First-principles data

a-Al₂O₃ with an OH site density of 7.2 sites/nm², reaction MoOF4 → MoOF3* + F* at a full inhibitor layer of (dimethylamino)trimethylsilane (bound by SiMe3(NMe2) + H* → SiC3H9* + C2H7N; 2.7 per nm²), at a gas pressure of 10 Pa, in a 1.11 nm² simulation cell
functional: transition-state theory on rev-vdW-DF2//r2SCAN+rVV10
remark: not checked against measurements; from a constrained structure, not a true saddle; one patch of a glass that a learned potential made; the product can fall back, so it assumes a further step that takes 1 s; the slab has a lower form; with estimated vibrations
log10 of the site-normalized net reaction rate in s⁻¹ at 250 °C, with competing channels neglected: -14.9
log10 of the site-normalized net reaction rate in s⁻¹ at 400 °C, with competing channels neglected: -14.7
log10 of the site-normalized net reaction rate in s⁻¹ at 550 °C, with competing channels neglected: -14.6

InGaZnO₄:Al (R3m, 25% substitution on the Zn site, [Al] = 3.1×10²¹ cm⁻³), Ga and Zn on separate crystal planes, periodically arranged neutral dopants, cell fixed to the undoped r2SCAN one, spin-orbit interaction omitted
functional: HSE06 on r2SCAN geometries
remark: not checked against measurements
Fermi level relative to the conduction band minimum in the rigid-band model of the undoped host with the same number of electrons: 2.006 eV
density of states at E_F with the host bands unperturbed and E_F shifted to give the same electron concentration: 3.2e+21 per eV per cm³

breaking of the B–F bond of [B(OH)₂F-F]⁻(aq) by a water molecule with the aid of HF, 3 more waters included explicitly, 1 mol dm⁻³ etchant, proceeds dissociatively
functional: r2SCAN-D4/SMD//B3LYP-D4
remark: this method missed its lab check
Gibbs free energy of the reactant complex relative to the separated reactants at 25 °C: 3.4 kJ/mol
Gibbs energy of the first transition state relative to the separated reactants (B-F breaks and H transfer, 25 °C): 44.2 kJ/mol
ΔG(separated reactants → intermediate) for bond cleavage without replacement at 25 °C: 23.9 kJ/mol
Gibbs free energy ΔG at 25 °C of the second transition state, in which the B–O bond forms and hydrogen is transferred, referenced to infinitely separated reactants: 35.5 kJ/mol
Gibbs energy ΔG of the post-reactive complex relative to the reactants at infinite separation (25 °C): 22.6 kJ/mol

gaseous Hacnac, name: 4-methylamino-3-penten-2-one
functional: binary-encounter-Bethe (BEB) theory on Hartree-Fock orbitals with an ωB97M-V threshold
remark: not checked against measurements
total electron ionization cross section at 50 eV: 16.1 Å²
total electron ionization cross section at 70 eV: 17.5 Å²
total electron ionization cross section at 100 eV: 17.3 Å²
total electron ionization cross section at 200 eV: 14.0 Å²
total electron ionization cross section at 500 eV: 8.35 Å²
total electron ionization cross section at 1000 eV: 5.09 Å²

substitutional S atom in the top layer of Al(111), off-site relaxation of S
functional: BEEF-vdW on rescaled rev-vdW-DF2 geometries
remark: the same calculation in rev-vdW-DF2 missed its lab check on pure metals; metastable, as the impurity lies lower away from the site
E_f(S_Al) referenced to H₂S(g) − H₂(g) and solid Al: -0.92 eV
energy of the impurity at this site relative to the same kind of site 4.7 Å deep (negative means more stable here): -1.52 eV

Ir-Al compound IrAl (Pm3̄m, no. 221), chemical (antisite) disorder, S_LRO = 0.00, versus 1 for the ordered crystal and 0 for random site occupancy
functional: r2SCAN on PBEsol geometries
remark: the lattice partly rebuilt itself on relaxing; a cell changed shape, which a film might not allow
rough proportion of the projected density of states (PDOS) at the Fermi energy due to iridium: 96 %
rough proportion of the projected density of states (PDOS) at the Fermi energy due to aluminum: 4 %

surface reaction CHC(O)CC(C)O_ads → CC(O)CC(C)O_ads + H_ads on single-crystal Mo(321)
functional: optB88-vdW//rev-vdW-DF2
remark: the same calculation in rev-vdW-DF2 missed its lab check
transition-state energy relative to the adsorbed reactant: 1.01 eV

electron ionization of gaseous GaF(OH) with neutral loss of GaF to leave OH⁺ and 2 free electrons
functional: B2GP-PLYP-D3(BJ)//ωB97X-D3(BJ)
remark: not checked against measurements
0 K thermochemical threshold energy: 14.86 eV